First-principles data

NbMo3Ir6Co6 in Imm2, No. 44; DFT-r2SCAN; mean distance from Nb to its 12 nearest neighbours: 2.692 Å